At the r²SCAN+U and PBEsol+U level, monoclinic BaCo₂Sn₂O₇ (space group C2/m, #12) shows a highest polar longitudinal optical phonon frequency of 771 cm-1.
At the DFT (r2SCAN) level, monoclinic SrTiO₃ (space group P2₁/m, #11) shows a highest polar longitudinal optical phonon frequency of 904 cm-1.
According to r²SCAN and r²SCAN+rVV10, Ca2ZrSe4 (space group Pbam) has a highest polar longitudinal optical phonon frequency of 270 cm-1.
According to DFT (r2SCAN), orthorhombic CaYCuS₃ (space group Cmcm, #63) has a highest polar longitudinal optical phonon frequency of 334 cm-1.
At the DFT (r2SCAN) level, Ba2Nb2TeO10 (space group Pbca) shows a highest polar longitudinal optical phonon frequency of 886 cm-1.
At the DFT (r2SCAN) level, trigonal LaInTeO₆ (space group P312, #149) shows a highest polar longitudinal optical phonon frequency of 706 cm-1.
According to DFT (r2SCAN), orthorhombic RbGeB₃O₇ (space group Pna2₁, #33) has a highest polar longitudinal optical phonon frequency of 1525 cm-1.
At the DFT (r2SCAN) level, rhombohedral Ba₃Mo₂O₉ (space group R3̄c, #167) shows a highest polar longitudinal optical phonon frequency of 843 cm-1.
At the DFT (r2SCAN) level, norsethite BaMg(CO₃)₂ (space group R3̄c, #167) shows a highest polar longitudinal optical phonon frequency of 1575 cm-1.
According to DFT (r2SCAN), cubic SrTiF₆ (space group Fm3̄m, #225) (remark: has imaginary modes) has a highest polar longitudinal optical phonon frequency of 685 cm-1.
According to DFT (r2SCAN), hexagonal CaAs₂O₆ (space group P6₃/mcm, #193) has a highest polar longitudinal optical phonon frequency of 787 cm-1.
At the r²SCAN and r²SCAN+rVV10 level, orthorhombic BaYAgSeS₂ (space group Cmcm, #63) shows a highest polar longitudinal optical phonon frequency of 284 cm-1.